pseudomorphic Al0.25Ga0.75N on GaN(0001), Ga atom (bonded to 4 N at 1.89 to 2.33 Å and 1 H at 1.94 Å; bonded to the added H; 1.7 Å into the Al0.25Ga0.75N from the interface at the N face (000-1) of GaN) at interstitial H (charge +1; 0.2 Å into the GaN from the interface at the N face (000-1) of GaN) in a stack
functional: PBEsol ΔSCF on HSE06 geometries
remark: atoms' shifts narrowly missed their lab check; one small model of the interface; the alloy is an ordered stand-in
XPS binding-energy shift of Ga 2p from the same atom's defect-free value: 1.05 eV
Ga 2p initial-state shift referenced to the same atom without the defect: 1.18 eV
ΔEB^final(Ga 2p), screening term only, vs. the same atom without the defect: -0.13 eV

amorphous Ga2O3 (a-Ga2O3), Ga atom (neighbours O at 1.87, 1.87 and 1.92 Å; H at 1.56 Å; nearest metal Ga at 2.85 Å; 1.56 Å from the defect) at an O vacancy holding one H (charge -1; as H on metal; the missing O was bonded to 3 Ga; nearest metals Ga at 1.5 Å, Ga at 1.7 Å, Ga at 2.2 Å, Ga at 2.9 Å and Ga at 3.4 Å)
functional: r²SCAN ΔSCF
remark: not checked against measurements; a learned potential made the glass; metals trap two of the electrons, and in HSE06 such forms are almost never as stable as charge +1; includes a lasting rearrangement of the glass; without the cell's charged background, about 0.2 eV higher per unit of positive charge
Ga 2p chemical shift in binding energy, referenced to the average of all Ga sites in the defect-free film: -0.39 eV

a-InGaZnO (In:Ga:Zn = 1:1:2), Ga atom (neighbours O at 1.87, 1.90, 1.93, 1.97 and 2.18 Å; nearest metal In at 2.94 Å; 2.25 Å from the defect) at interstitial H (charge +1; as a hydroxyl; nearest metals Ga at 2.3 Å, Zn at 2.4 Å, Zn at 2.5 Å, Zn at 2.6 Å and In at 3.1 Å)
functional: LAK ΔSCF on r²SCAN geometries
remark: not checked against measurements; a learned potential made the glass; without the cell's charged background, about 0.2 eV higher per unit of positive charge
Ga 2p chemical shift in binding energy, referenced to the average of all Ga sites in the defect-free film: 0.19 eV

amorphous HfO2 on amorphous InGaZnO4, Ga atom (bonded to 4 O at 1.79 to 1.88 Å; 1.1 Å into the amorphous InGaZnO4 from the interface) in a stack
functional: HSE06 ΔSCF
remark: atoms' shifts narrowly missed their lab check; one small model of the interface
ΔBE(Ga 2p) vs. the amorphous InGaZnO4 interior mean: -0.23 eV

amorphous InGaZnO4 generated with a cooling rate of 3 K/ps, Ga atom (with a share of the trapped electrons; neighbours O at 1.88, 1.90 and 1.91 Å; nearest metal In at 2.66 Å; 3.06 Å from the defect) at interstitial H (charge -1; as a hydroxyl; nearest metals Ga at 2.4 Å, Zn at 2.5 Å, Zn at 2.9 Å, Zn at 2.9 Å and Ga at 3.1 Å)
functional: LAK ΔSCF on r²SCAN geometries
remark: not checked against measurements; a learned potential made the glass; metals trap two of the electrons, and in HSE06 such forms are almost never as stable as charge +1; without the cell's charged background, about 0.2 eV higher per unit of positive charge
Ga 2p chemical shift in binding energy, referenced to the average of all Ga sites in the defect-free film: -0.52 eV

a-InGaZnO (In:Ga:Zn = 5:1:3), Ga atom (neighbours O at 1.90, 1.92, 1.96 and 1.99 Å; H at 1.74 Å; nearest metal In at 3.07 Å; 1.74 Å from the defect) at an O vacancy holding one H (charge +1; as H on metal; the missing O was bonded to 3 In and 1 Ga; nearest metals Ga at 1.8 Å, In at 2.2 Å, In at 2.3 Å, In at 2.3 Å and In at 3.4 Å)
functional: r²SCAN ΔSCF
remark: not checked against measurements; a learned potential made the glass; without the cell's charged background, about 0.2 eV higher per unit of positive charge
Ga 2p chemical shift in binding energy, referenced to the average of all Ga sites in the defect-free film: 0.19 eV

a-InGaZnO (In:Ga:Zn = 3:1:1), nearest metal to an H on metal at an O vacancy holding one H (charge +1)
functional: r²SCAN ΔSCF
remark: not checked against measurements; a learned potential made the glass; without the cell's charged background, about 0.2 eV higher per unit of positive charge
mean shift in Ga 2p core-electron binding energy (ΔCEBE) across 4 sites where the atom is gallium, measured from that element's average in the defect-free film: 0.18 eV
lower end of the range of Ga 2p binding-energy shifts ΔEb at 4 Ga sites (zero at the Ga mean of the film without defects): -0.06 eV
highest Ga 2p core-level shift among 4 Ga sites, relative to the mean Ga 2p binding energy of the defect-free film: 0.46 eV

amorphous Ga-Zn oxide (Ga:Zn = 1:1), Ga atom (neighbours O at 1.81, 1.83, 1.86 and 1.98 Å; nearest metal Zn at 2.98 Å; 2.7 Å from the defect) at interstitial H (charge +1; as a hydroxyl; nearest metals Zn at 2.4 Å, Zn at 2.4 Å, Zn at 2.5 Å, Ga at 2.6 Å and Ga at 2.7 Å)
functional: LAK ΔSCF on r²SCAN geometries
remark: not checked against measurements; a learned potential made the glass; includes a lasting rearrangement of the glass; without the cell's charged background, about 0.2 eV higher per unit of positive charge
Ga 2p chemical shift in binding energy, referenced to the average of all Ga sites in the defect-free film: 0.16 eV

a-InGaZnO (In:Ga:Zn = 4:1:1), Ga atom (neighbours O at 1.81, 1.82, 1.85 and 1.86 Å; nearest metal In at 3.02 Å; 2.65 Å from the defect) at interstitial H (charge +1; as a hydroxyl; nearest metals Zn at 2.5 Å, In at 2.6 Å, Ga at 2.6 Å, In at 2.7 Å and In at 3.0 Å)
functional: HSE06 ΔSCF on r²SCAN geometries
remark: not checked against measurements; a learned potential made the glass; without the cell's charged background, about 0.2 eV higher per unit of positive charge
Ga 2p chemical shift in binding energy, referenced to the average of all Ga sites in the defect-free film: -0.52 eV

a-InGaZnO (In:Ga:Zn = 2:3:1), Ga atom (with a share of the trapped electrons; neighbours O at 1.86, 1.90 and 1.96 Å; nearest metal In at 2.72 Å; 3.88 Å from the defect) at interstitial H (charge -1; as a hydroxyl; nearest metals Zn at 2.4 Å, In at 2.5 Å, In at 2.5 Å, In at 2.6 Å and In at 2.9 Å)
functional: LAK ΔSCF on r²SCAN geometries
remark: not checked against measurements; a learned potential made the glass; metals trap two of the electrons, and in HSE06 such forms are almost never as stable as charge +1; includes a lasting rearrangement of the glass; without the cell's charged background, about 0.2 eV higher per unit of positive charge
Ga 2p chemical shift in binding energy, referenced to the average of all Ga sites in the defect-free film: -0.90 eV

amorphous oxide of Ga and Zn in the atomic ratio 1:2, random atom, no defects
functional: HSE06 ΔSCF on r²SCAN geometries
remark: not checked against measurements; a learned potential made the glass
Ga 2p BE shift vs. the defect-free film's Ga mean (average of 4 sites): -0.23 eV
Ga 2p core-level shift (CLS) from the mean Ga 2p BE of the defect-free film, minimum across 4 sites: -0.61 eV
Ga 2p chemical shift with respect to the average Ga 2p binding energy in the defect-free film, highest of 4 sites: 0.13 eV
Ga 2p ΔBE spread (1σ over 4 sites): 0.33 eV
O 1s BE shift vs. the defect-free film's O mean (average of 16 sites): 0.05 eV
O 1s core-level shift (CLS) from the mean O 1s BE of the defect-free film, minimum across 16 sites: -0.81 eV

amorphous In-Ga-Zn oxide (In:Ga:Zn = 1:3:2), Ga atom (neighbours O at 1.84, 1.88, 1.94, 1.99 and 2.08 Å; nearest metal Ga at 2.84 Å), defect-free, quenched sample 3
functional: HSE06 ΔSCF on r²SCAN geometries
remark: not checked against measurements; a learned potential made the glass
Ga 2p chemical shift in binding energy, referenced to the average of all Ga sites in the defect-free film: 0.15 eV

amorphous oxide of In and Ga in the atomic ratio 1:2, nearest metal to an H on metal at an O vacancy holding one H (charge -1; with two electrons trapped on metals)
functional: LAK ΔSCF on r²SCAN geometries
remark: not checked against measurements; a learned potential made the glass; without the cell's charged background, about 0.2 eV higher per unit of positive charge; some sites may ionize in a larger cell; most sites are probably less stable than at charge +1
mean shift in Ga 2p core-electron binding energy (ΔCEBE) across 4 sites where the atom is gallium, measured from that element's average in the defect-free film: -0.23 eV
lower end of the range of Ga 2p binding-energy shifts ΔEb at 4 Ga sites (zero at the Ga mean of the film without defects): -0.56 eV
highest Ga 2p core-level shift among 4 Ga sites, relative to the mean Ga 2p binding energy of the defect-free film: 0.07 eV

amorphous Ga-Zn oxide (Ga:Zn = 5:1), Ga atom (neighbours O at 1.82, 1.83, 1.88 and 2.03 Å; nearest metal Ga at 2.73 Å; 1.92 Å from the defect) at an O vacancy (charge +2; the missing O was bonded to 3 Ga and 1 Zn; nearest metals Ga at 1.9 Å, Zn at 2.4 Å, Ga at 2.4 Å, Ga at 2.5 Å and Ga at 3.2 Å)
functional: HSE06 ΔSCF on r²SCAN geometries
remark: not checked against measurements; a learned potential made the glass; without the cell's charged background, about 0.2 eV higher per unit of positive charge
Ga 2p chemical shift in binding energy, referenced to the average of all Ga sites in the defect-free film: 1.12 eV

amorphous In-Ga-Zn oxide (In:Ga:Zn = 2:2:1), Ga atom (with a share of the trapped electrons; neighbours O at 1.84, 1.92 and 2.02 Å; nearest metal In at 2.64 Å; 3.41 Å from the defect) at interstitial H (charge -1; as a hydroxyl; nearest metals Ga at 2.7 Å, In at 2.7 Å, In at 2.8 Å, In at 2.9 Å and In at 3.1 Å)
functional: r²SCAN ΔSCF
remark: not checked against measurements; a learned potential made the glass; metals trap two of the electrons, and in HSE06 such forms are almost never as stable as charge +1; without the cell's charged background, about 0.2 eV higher per unit of positive charge
Ga 2p chemical shift in binding energy, referenced to the average of all Ga sites in the defect-free film: -0.59 eV

a-InGaZnO (In:Ga:Zn = 2:1:1), Ga atom (with a share of the trapped electrons; neighbours O at 1.84, 1.86 and 1.94 Å; nearest metal Ga at 2.47 Å; 2.68 Å from the defect) at an O vacancy holding one H (charge -1; as H on metal; the missing O was bonded to 1 In, 1 Ga and 2 Zn; nearest metals In at 1.8 Å, Zn at 2.0 Å, Zn at 2.3 Å, Ga at 2.7 Å and Ga at 3.5 Å)
functional: HSE06 ΔSCF on r²SCAN geometries
remark: not checked against measurements; a learned potential made the glass; it may ionize in a larger cell; metals trap two of the electrons, and in HSE06 such forms are almost never as stable as charge +1; without the cell's charged background, about 0.2 eV higher per unit of positive charge
Ga 2p chemical shift in binding energy, referenced to the average of all Ga sites in the defect-free film: -0.81 eV